Computed values

## Ru (10-10) (P63/mmc)/Ni3S2 (10-11) (R32)
r2SCAN+rVV10 results
interface separation energy: 3.11 J/m²
shortest interfacial contact distance: 2.29 Å
contact potential difference Φ(film) − Φ(substrate): 0.103 eV

## In (101) (I4/mmm)/TiW (111) (Fd-3m) [bcc (111)]
r2SCAN+rVV10 results
interface separation energy: 3.07 J/m²
shortest interfacial contact distance: 2.82 Å
contact potential difference Φ(film) − Φ(substrate): 0.593 eV

## PbTe (100) (Fm-3m)/RbLaSe2 (10-14) (R-3m)
r2SCAN+rVV10 results
interface separation energy: 0.680 J/m²
shortest interfacial contact distance: 3.00 Å
interface dipole: 1.05 eV

## film of GeO2 (10-10) (P3121) on Mg2Sn (111) (Fm-3m)
r2SCAN+rVV10 with HSE06 band edges results
valence band offset (film relative to the substrate): -4.85 eV
conduction band offset (film relative to the substrate): 0.537 eV

## zircon-type scandium phosphate in #141, (100) surface plane
r2SCAN meta-GGA results
ionization potential (IP): 7.93 eV

## Sn (110) (I41/amd)/Ni2B (211) (I4/mcm), coincidence cell 3
r2SCAN+rVV10 results
interface separation energy: 2.54 J/m²
shortest interfacial contact distance: 2.44 Å
contact potential difference Φ(film) − Φ(substrate): -0.779 eV

## film of Ag2O (100) (Pn-3m) on ZnO (10-10) (P63mc)
r2SCAN+rVV10 with HSE06 band edges results
valence band offset (film relative to the substrate): 0.707 eV
conduction band offset (film relative to the substrate): -0.784 eV

## Ca2Si (100) (Pnma)/Bi4Te3 (10-14) (R-3m)
r2SCAN+rVV10 results
interface separation energy: 1.53 J/m²
shortest interfacial contact distance: 2.57 Å
interface dipole: -1.81 eV

## Co (111) (Fm-3m)/InGaN2 (010) (Pmc21) [wurtzite (10-10)]
r2SCAN+rVV10 results
remark: this method failed a lab check: work of separation
interface separation energy: 2.51 J/m²

## P42/mnm GeO2(110) on F-43m CdSe(110)
r2SCAN+rVV10 results
interface separation energy: 0.926 J/m²
shortest interfacial contact distance: 2.24 Å
interface dipole: 1.13 eV

## film of Zr3Hf on ZrO2
r2SCAN meta-GGA results
remark: a learned potential made the glass
work function Φ of the detached electrode: 3.51 eV
rigid work of separation: 4.22 J/m²

## film of SrTiN2 (001) (P4/nmm) on TiO2 (112) (I41/amd)
r2SCAN+rVV10 with HSE06 band edges results
valence band offset (film relative to the substrate): 3.25 eV
conduction band offset (film relative to the substrate): 1.57 eV

## ScS (100) (Fm-3m)/CrSBr (001) (Pmmn)
r2SCAN+rVV10 results
remark: this method failed a lab check: work of separation
interface separation energy: 0.685 J/m²

## Nb3Ge (111) (Pm-3n)/CsICl2 (0001) (R-3m) interface, coincidence cell 2
r2SCAN+rVV10 with HSE06 band edges results
remark: this method failed a lab check: a barrier's change between two metals on one substrate
φBn: 1.97 eV
φBp: 1.24 eV

## Au (100) (Fm-3m)/BaTe3 (001) (P-421m), coincidence cell 3
r2SCAN+rVV10 results
shortest interfacial contact distance: 2.75 Å
interface dipole: 0.147 eV

## Ca2Ta2O7 (110) (Fd-3m)/GeTe (11-20) (R3m), coincidence cell 2
r2SCAN+rVV10 results
interface separation energy: 0.404 J/m²
shortest interfacial contact distance: 1.91 Å
interface dipole: -0.903 eV

## IrAs3 (110) (Im-3)/NaBr (110) (Fm-3m), coincidence cell 2
r2SCAN+rVV10 results
interface separation energy: 0.709 J/m²
shortest interfacial contact distance: 2.64 Å
interface dipole: 1.04 eV

## LuNbO4 (110) (C2/c)/BaS (100) (Fm-3m)
r2SCAN+rVV10 results
interface separation energy: 0.960 J/m²
shortest interfacial contact distance: 2.63 Å
interface dipole: 0.0309 eV

## P63/mmc Mg(10-10) on Fm-3m La(100)
r2SCAN+rVV10 results
interface separation energy: 1.44 J/m²
shortest interfacial contact distance: 3.27 Å
contact potential difference Φ(film) − Φ(substrate): 0.782 eV

## Pmmn CuTe(001) on P42/mnm GeO2(100)
r2SCAN+rVV10 with HSE06 band edges results
remark: this method failed a lab check: a barrier's change between two metals on one substrate
φBn: 0.00478 eV
φBp: 3.75 eV

## MoSi2N4 on Mo0.5W0.5S2
r2SCAN+rVV10 with HSE06 band edges results
remark: this method failed a lab check: barrier for holes
valence band offset (bottom layer relative to the top layer): -0.123 eV

## Na3OCl (110) (Pm-3m)/Si (110) (Fd-3m)
r2SCAN+rVV10 results
interface separation energy: 0.990 J/m²
shortest interfacial contact distance: 1.60 Å
interface dipole: -2.49 eV

## P63/mmc Li3P(10-10) on P63/mmc WSe2(0001)
r2SCAN+rVV10 results
interface separation energy: 0.292 J/m²
shortest interfacial contact distance: 2.68 Å
interface dipole: -0.794 eV

## BiSc4Te3 in I4/mmm
r2SCAN+rVV10 results
elastic shear modulus: 36 GPa
modulus of elasticity in tension: 92 GPa